Calculated properties

LiNb3O8 in P2_1/c
functional: r2SCAN
distance between the nearest niobium and oxygen atoms: 1.83 Å
distance between the nearest lithium and oxygen atoms: 2.10 Å

Ba3Y2Cu2PtO10 in C2/m
functional: r2SCAN
distance between the nearest copper and oxygen atoms: 1.94 Å
distance between the nearest platinum and oxygen atoms: 2.01 Å
distance between the nearest yttrium and oxygen atoms: 2.25 Å
distance between the nearest barium and oxygen atoms: 2.50 Å

SrAs2O4 in C2/m
functional: r²SCAN+rVV10
distance between the nearest arsenic and oxygen atoms: 1.73 Å
distance between the nearest strontium and oxygen atoms: 2.48 Å

cubic LaAlO3 in Pm-3m
functional: r2SCAN
distance between the nearest aluminum and oxygen atoms: 1.89 Å
distance between the nearest lanthanum and oxygen atoms: 2.68 Å